Simulation summary

formula & space group & case & functional & remark & result \\
\hline
Ta8Pt & I4/mmm & (100) surface, 4.8 Å film & PBEsol & - & work function 3.80 eV \\
lithium barium tantalum oxide (LiBa$_{4}$Ta$_{3}$O$_{12}$) & #229 & neutral tantalum-site vacancy, 40-atom supercell, elemental reference states & r2SCAN & - & formation energy 17.25 eV \\
gallium aluminum phosphide (GaAl$_{2}$P$_{3}$) & #9 & - & r2SCAN & - & volume 20.4 Å³ per atom \\
ClF$_{6}$Na$_{3}$Sn$_{2}$ & #167 & sodium-site calcium (site 2 of 2), substitution level 1/6 & r2SCAN & - & lattice constant a 5.760 Å; lattice constant c 42.01 Å; mean distance from the doped site to its 6 nearest neighbours 2.333 Å; change in volume per atom -0.636 % \\
Br$_{2}$Cl$_{4}$Cs$_{2}$Nb & #139 & - & SG4 & - & formation energy -1.55 eV per atom \\
potassium palladium selenide (K$_{2}$PdSe$_{2}$) & #36 & - & HSE06 & - & shear modulus (Hill average) 11.79 GPa; Young's modulus (Hill average) 31.20 GPa; Poisson's ratio (Hill average) 0.324; longitudinal speed of sound in a polycrystal 3.347 km/s; transverse speed of sound in a polycrystal 1.709 km/s; elastic Debye temperature 187.3 K \\
CaLaCuGa intermetallic & #216 & - & LDA & doubtful: it includes the strain energy of another functional's geometry & formation energy -0.29 eV per atom \\
HfFe$_{4}$Pt intermetallic & #216 & hafnium-site tantalum, substitution level 1/4 & rMS-RPBEl & - & density of states within about 0.4 eV of the Fermi level 0.801 states/eV per atom; spin polarisation near the Fermi level -27.53 %; net spin moment of the cell 32.86 μB; largest spin moment on one atom 2.151 μB \\
magnesium yttrium nickel silicide (MgYNi$_{2}$Si$_{2}$) & #164 & - & vdW-DF-cx & doubtful: it includes the strain energy of another functional's geometry & formation energy -0.66 eV per atom \\
Y4C5 & Pbam & La substituting for Y (5-fold site), 1 in 16 & PBEsol & - & substitution energy 0.60 eV \\
tungsten molybdenum chromium nitride (W$_{2}$MoCrN$_{4}$) & #187 & - & HSE06 & - & calculated band gap 0.00 eV \\
GeSbTe$_{3}$ & #148 & isolated sheet, number of layers: 2 & r2SCAN+D3(BJ) & - & electron affinity 4.19 eV \\
yttrium scandate & #62 & scandium-site cobalt, substitution level 1/8 & HSE06 & - & lattice constant a 5.663 Å; lattice constant b 7.833 Å; lattice constant c 5.377 Å; mean distance from the doped site to its 6 nearest neighbours 1.969 Å; change in volume per atom -2.235 % \\
MoSi$_{4}$Ti$_{2}$V$_{4}$W & #8 & - & AM05 & doubtful: it includes the strain energy of another functional's geometry & formation energy -0.33 eV per atom \\
Ag$_{4}$Ge$_{2}$HgS$_{7}$ & #9 & sulfur-site oxygen (site 2 of 7), substitution level 1/14 & PBEsol & - & lattice constant a 17.29 Å; lattice constant b 6.704 Å; lattice constant c 10.31 Å; mean distance from the doped site to its 4 nearest neighbours 2.187 Å; change in volume per atom -2.799 % \\
aluminum tetraoxycarbide & #36 & aluminum-site rhenium (site 3 of 3), substitution level 1/16 & PBEsol & doubtful: two programs disagree under PBEsol & largest spin moment on one atom 0.788 μB \\
HfNiAuAl intermetallic & #164 & (10$\bar{1}$0) facet, 7.3 Å thick layer & r2SCAN & - & calculated band gap 0.00 eV \\
WPd$_{2}$ intermetallic & #139 & - & EAM (force field) & - & shear modulus (Hill average) 28.63 GPa; Young's modulus (Hill average) 80.68 GPa; elastic constant C11 232.2 GPa; elastic constant C12 88.07 GPa; elastic constant C13 129.1 GPa; elastic constant C33 176.8 GPa \\
palladium gold tin antimonide (Pd$_{3}$AuSn$_{2}$Sb$_{6}$) & #148 & (0001) facet, 11.3 Å thick layer & r2SCAN+SOC & - & work function 4.38 eV \\
TiPd$_{2}$Sn intermetallic & - & film with its surfaces parallel to the (110) planes, thickness ≈ 9 Å & HSE06 & - & density of states within about 0.2 eV of the Fermi level 0.562 states/eV per atom \\
MgRu6As4 & P-6m2 & Au substituting for Ru (4-fold site), 1 in 18 & MGGAC & - & density of states within about 0.4 eV of the Fermi level 0.515 states/eV per atom \\
strontium calcium titanium oxide (SrCaTi$_{2}$O$_{6}$) & #121 & - & evGW0@r2SCAN & - & calculated band gap 4.12 eV \\
S$_{4}$Sn$_{3}$Te$_{4}$Ti & #8 & tellurium-site iodine (site 1 of 3), substitution level 1/8 & HSE06 & doubtful: it includes the strain energy of another functional's geometry & substitution energy -0.63 eV \\
cesium manganese bromide & #194 & (10$\bar{1}$0) facet, 19.6 Å thick layer & PBEsol+DMFT & not the ground state & largest lasting moment of a d shell in the paramagnet 4.868 μB; largest instantaneous moment of a d shell 4.881 μB \\
lanthanum yttrium oxide & #191 & (10$\bar{1}$1) facet, 4.0 Å thick layer & PBEsol & - & calculated smallest direct gap 2.714 eV \\
titanium niobium carbide (Ti$_{5}$Nb$_{3}$C$_{4}$) & #8 & neutral carbon-site vacancy (site 3 of 3), 24-atom supercell, elemental reference states & HSE06 & doubtful: it includes the strain energy of another functional's geometry & formation energy 2.94 eV \\
Y$_{3}$IrNi$_{2}$Al$_{3}$ intermetallic & #189 & - & HSE06 & doubtful: it includes the strain energy of another functional's geometry & formation energy -0.77 eV per atom \\
strontium gold germanide (Sr$_{2}$AuGe$_{3}$) & #69 & gold-site zinc, substitution level 1/4 & r2SCAN & - & substitution energy 0.91 eV \\
tungsten cobalt germanide (WCoGe) & #189 & (10$\bar{1}$0) facet, 15.6 Å thick layer & PBEsol & - & work function 4.47 eV \\
ordered Ta$_{0.75}$Nb$_{0.25}$C & #166 & carbon-site nitrogen (site 4 of 5), 4.17% N-doped & r2SCAN & - & density of states within about 0.4 eV of the Fermi level 0.315 states/eV per atom \\
ordered CsCl$_{0.75}$Br$_{0.25}$ & #139 & neutral chlorine-site vacancy (site 1 of 2), 32-atom supercell, elemental reference states & PBEsol & - & formation energy 4.37 eV \\
N$_{4}$NbO$_{4}$Ta$_{3}$ & #5 & - & r2SCAN & - & mean distance from Ta to its 5 nearest neighbours 1.999 Å; mean distance from Nb to its 5 nearest neighbours 1.997 Å \\